Computed values

| Formula | Symmetry | Case | Method | Remark | Result |
|---|---|---|---|---|---|
| CaF2-type CoSi₂ | - | - | SCAN+rVV10 | - | density of states within about 0.4 eV of the Fermi level 0.351 states/eV per atom |
| Fe8Zn | I4/mmm | neutral Zn-on-Fe antisite (14-fold site), 27-atom cell | HISS | - | density of states within about 0.4 eV of the Fermi level 0.287 states/eV per atom; spin polarisation near the Fermi level -39.73 %; net spin moment of the cell 63.17 μB; largest spin moment on one atom 3.000 μB |
| MgLa2CoC | P4/mmm | Fe substituting for Co, 1 in 6 | PBEsol | - | density of states within about 0.4 eV of the Fermi level 0.675 states/eV per atom |
| CoYSb₂ | P4/nmm | neutral Co-site vacancy, 32-atom supercell | BEEF-vdW | - | density of states within about 0.4 eV of the Fermi level 0.575 states/eV per atom; spin polarisation near the Fermi level -3.44 %; net spin moment of the cell 5.254 μB; largest spin moment on one atom 0.905 μB |
| CrW₄Ta₃ | P4/mmm | Mn atom occupying a Cr lattice site, sublattice concentration 1/4 | rMS-RPBEl | - | density of states within about 0.4 eV of the Fermi level 0.533 states/eV per atom |
| CoV₃Ta₂ | R-3m | neutral Co-on-vanadium antisite, 24-atom supercell | HSE06 | - | density of states within about 0.4 eV of the Fermi level 0.742 states/eV per atom |
| SnFe₂Ta | Fm-3m | - | r2SCAN | not the ground state | density of states within about 0.4 eV of the Fermi level 0.902 states/eV per atom; spin polarisation near the Fermi level -61.03 %; largest spin moment on one atom 2.121 μB |
| GaAgPdPt | P4mm | neutral Ag-on-Pt antisite, 32-atom supercell | optB88-vdW | - | density of states within about 0.4 eV of the Fermi level 0.276 states/eV per atom |
| ZnPt₄La | F-43m | Ni atom occupying a Pt lattice site, sublattice concentration 1/16 | r²SCAN+rVV10 | - | density of states within about 0.4 eV of the Fermi level 0.414 states/eV per atom |
| Al₂In₂N₃P | Pm | neutral P-site vacancy (next to 2 Al and 2 In), 32-atom supercell | PBEsol | - | density of states within about 0.4 eV of the Fermi level 0.120 states/eV per atom |
| ZnNi₄O₈ | R-3m | neutral Zn-on-Ni antisite (site 2 of 2), 26-atom supercell | PBEsol | not the ground state | density of states within about 0.4 eV of the Fermi level 0.406 states/eV per atom; spin polarisation near the Fermi level 16.27 %; net spin moment of the cell 2.669 μB; largest spin moment on one atom 1.290 μB |
| Cd₄SrBa | F-43m | - | AM05 | - | density of states within about 0.4 eV of the Fermi level 0.698 states/eV per atom |
| Cr₃As | Pm-3n | neutral C interstitial, 32-atom supercell | OFR2 | - | density of states within about 0.4 eV of the Fermi level 0.918 states/eV per atom |
| WTa₅ | Cmmm | neutral Ta-site vacancy (next to 12 Ta and 2 W), 24-atom supercell | r²SCAN+SOC | - | density of states within about 0.4 eV of the Fermi level 1.058 states/eV per atom |
| Ag5BiTe6 | C2/m | neutral Te interstitial, 36-atom cell | PBEsol | - | density of states within about 0.4 eV of the Fermi level 0.457 states/eV per atom |
| Rh₂Mg₂Sr | I4/mmm | neutral H interstitial, 25-atom supercell | LDA | - | density of states within about 0.4 eV of the Fermi level 0.435 states/eV per atom |